{"formula": "borophosphosilicate glass with three B and two P to 14 Si (modelled as Si28B6P4O75)", "case": "reaction P=O + H2 → P(H)-OH of one molecule with one P=O bond, at one 1.46 Å bond picked as typical, with the attacked P bonded to 4 O, and the double bond's O to 1 P", "xc": "rev-vdW-DF2 on r2SCAN+rVV10 geometries", "remark": "not checked against measurements; the glass is a bond-switching model", "initial-state energy (molecule next to the bond) referenced to the free gas and the bare glass [eV]": -0.07}
{"formula": "a-Ga-Zn-O (cation ratio Ga:Zn = 1:5)", "case": "O atom (bonded to 4 Zn; 2.99 Å from the defect) at interstitial H (charge +1; as a hydroxyl; nearest metals Zn at 2.5 Å, Zn at 2.5 Å, Zn at 2.6 Å, Zn at 2.8 Å and Zn at 2.9 Å)", "xc": "HSE06 on r2SCAN geometries", "remark": "such values missed their lab check; a learned potential made the glass; includes a lasting rearrangement of the glass", "¹⁷O quadrupolar coupling constant C_Q [MHz]": 2.06}
{"formula": "CHNH2* dissociating to CNH2* + H* on Al/Cu-terminated θ-CuAl2(101)", "xc": "RPBE//rev-vdW-DF2", "remark": "not checked against measurements", "ΔE of reaction with adsorbates at infinite separation [eV]": 0.68}
{"formula": "O vacancy in amorphous In2O3 (in cells of 150 atoms)", "case": "site-averaged, EF at the CBM, relative to ½O2", "xc": "r2SCAN", "remark": "a learned potential made the glass; not checked against measurements; some of its traps are shallow in r2SCAN, and may ionise in a larger cell", "energy of formation for charge state 0 [eV]": 3.41}
{"formula": "pair of neighbouring P_Se substitutional defects in the same plane of a free-standing 2H-WSe2 monolayer", "xc": "HSE06", "remark": "depends on the cell's size; such values missed their lab check", "transition level ε(1+/0) measured from the VBM [eV]": -0.27, "transition level ε(1+/0) measured down from the CBM [eV]": 2.34, "defect level ε(+1/0) with respect to the vacuum level [eV]": -5.74}
{"formula": "elementary step RuH(PF3)2* → RuH(PF3)* + PF3* on Ru/Si-terminated RuSi(110) in the CsCl structure, precovered with 12.3 Si nm⁻²", "case": "supercell area of 0.97 nm²", "xc": "harmonic transition-state theory on r2SCAN+rVV10//rev-vdW-DF2", "remark": "the same calculation in rev-vdW-DF2 missed its lab check on clean surfaces' barriers; the surface itself rearranges", "decadic logarithm of the forward rate coefficient in s⁻¹ at 200 °C": 0.4, "decadic logarithm of the forward rate coefficient in s⁻¹ at 300 °C": 2.7, "decadic logarithm of the forward rate coefficient in s⁻¹ at 400 °C": 4.3, "lg(k_rev/s⁻¹) at 300 °C, site-normalised, unit coverages": 5.2}
{"formula": "wurtzite GaN with Zn on 12.5% of the cation sites and Sn on 12.5% of the cation sites", "case": "stress-free, one quasi-random Ga36Zn6Sn6N48 cell, uniform polarization reversal through the layered hexagonal structure", "xc": "r2SCAN+rVV10", "remark": "this method missed its lab check; real films switch at far lower fields", "intrinsic switching field from the maximum slope of the energy path, forward [MV/cm]": 32.5, "intrinsic Ec from the steepest slope of the path (backward) [MV/cm]": 32.3}
{"formula": "the aqueous oxidation of the Ge-Si bond of GeH(SiH3)(OH)-SiH3 (a cluster model of SiGe) by ClO⁻", "case": "3 further explicit waters, etchant at 1 mol/L, multistep oxidation", "xc": "LC-ωPBE-D3(BJ)/SMD//B3LYP-D4", "remark": "this method missed its lab check; only the oxidant's O transfer was searched, and its Cl transfer may be much faster; ωB97M-V's barriers for Ge and SiGe are far above those from measured etch rates", "Gibbs free energy of activation ΔG‡ at 25 °C for the greatest climb from the reactants or any previously reached minimum [kJ/mol]": 66.3, "per-bond log10 TST rate (rate in s⁻¹) for 1 M etchant at T = 25 °C": 1.2}
{"formula": "InSb (F-43m) with Hg on 3.12% of the In sites (4.5×10²⁰ cm⁻³)", "case": "periodic array of neutral dopants, at the undoped r2SCAN+rVV10 lattice, no spin-orbit coupling", "xc": "TASK on r2SCAN geometries", "remark": "not checked against measurements", "Fermi velocity relative to that of the undoped band, corrected for supercell zone folding": 1, "unfolded spectral weight at the Fermi level [%]": 92, "projection of the band onto Hg atoms at the Fermi surface [%]": 2.6, "pre-doping band weight on the replaced atom at EF [%]": 0.6}
{"formula": "one Mn atom on free-standing pristine monolayer 1H-WSe2, at 2% biaxial tension", "xc": "RPBE on r2SCAN+rVV10 geometries", "remark": "not checked against measurements; assumes that the spin changes freely", "Eb for penetration through the sheet, from the landing site [eV]": 0.79, "Eb for penetration through the sheet, from the most stable site [eV]": 1.16}
{"formula": "the aqueous cleavage of the Ti-N bond of Ti(OH)3-NH2 (a cluster model of the oxidised surface of a nitride of Ti) by HO2⁻ (keeping its O-O bond)", "case": "3 further explicit waters, etchant at 1 mol/L, a path on which the metal first binds the new group", "xc": "r2SCAN-D4/SMD//B3LYP-D4", "remark": "this method missed its lab check; the change with temperature is unreliable; the metal has fewer neighbors than in many solids, so may react far more easily than its film; the metal may hold too few waters; ωB97M-V's barriers on metals are below measured ones", "per-bond log10 TST rate (rate in s⁻¹) for 1 M etchant at T = 80 °C": 10.4}
{"formula": "bulk NiF2", "sg": "P42/mnm", "case": "etch reaction NiF2(s) + H2(g) → NiHF(g) + HF(g)", "xc": "HSE06-D3(BJ)//r2SCAN+rVV10", "remark": "only r2SCAN+rVV10 has a lab check's verdict; a structure isn't fully relaxed", "overall reaction energy per atom removed [eV]": 4.05}
{"formula": "amorphous phase of In-Ga-Zn-O with 1:2:1 cation stoichiometry", "case": "Ga atom (bonded to 5 O; to 4 O without the defect; 3.47 Å from the defect) at an O vacancy (charge +2; the missing O was bonded to 2 In, 1 Ga and 1 Zn; nearest metals Ga at 2.1 Å, In at 2.3 Å, Zn at 2.6 Å, In at 3.1 Å and Zn at 3.3 Å)", "xc": "LAK on r2SCAN geometries", "remark": "such values missed their lab check; a learned potential made the glass", "⁷¹Ga quadrupolar coupling constant C_Q [MHz]": 14.3}
{"formula": "wurtzite BeO", "sg": "P63mc", "case": "B on Be's site, charge -1, Cs symmetry, atom: the defect's B, with 3 O and 2 Be as neighbours", "xc": "PBEsol at r2SCAN's lattice", "Einstein wavenumber ν̃_E in the stiffest direction with the remaining atoms held fixed [1/cm]": 847}
{"formula": "*Al(C2H5)3 + *RuCl4 → *Al(C2H5)3Cl + *RuCl3 on the mixed Al/Ru-terminated RuAl(110) surface", "xc": "rev-vdW-DF2", "remark": "this method missed its lab check; close to its periodic image, so may depend on the cell's size; the path's real top is probably higher; only an estimate, as no saddle converged; further bonds break past the saddle", "reaction barrier referenced to the separately adsorbed reactants [eV]": 1.79}
{"formula": "atomic Si adsorbed on Si-terminated Mo3Si(110) precovered with 11.8 O per nm²", "case": "supercell area of 1.35 nm²", "xc": "RPBE//rev-vdW-DF2", "remark": "the same calculation in rev-vdW-DF2 missed its lab check on clean surfaces; the surface itself rearranges; the layer rearranges into a higher form than its reference, and a lower one may exist; the layer has a lower arrangement that the search missed", "formation energy w.r.t. SiH4(g) + H2(g) [eV]": 0.47, "change in adsorbate binding energy from the clean surface (positive = weakened, negative = strengthened) [eV]": 0.76}